{"formula": "single Pt adatom at a square-microfacet (A-type) step on the Au(111) surface", "xc": "RPBE", "ΔE(terrace → step foot) [eV]": -0.850}
{"formula": "a single W adatom at a B step (with a triangular microfacet) of Ag(111)", "xc": "DFT (PBEsol)", "remark": "the adatom is metastable, as it's lower once it enters or rearranges the surface", "ΔE(terrace → step foot) [eV]": -1.020}
{"formula": "a single Mg adatom at a B step (with a triangular microfacet) of Mg(0001)", "xc": "DFT (PBEsol)", "ΔE(terrace → step foot) [eV]": -0.685}
{"formula": "one adsorbed Hf atom at an A-type step (square, {100}-like step face) on Hf(0001)", "xc": "RPBE", "remark": "the slab's magnetism may be an artefact", "ΔE(terrace → step foot) [eV]": -0.994}
{"formula": "single In adatom at a square-microfacet (A-type) step on the Ni(111) surface", "xc": "RPBE", "ΔE(terrace → step foot) [eV]": -0.478}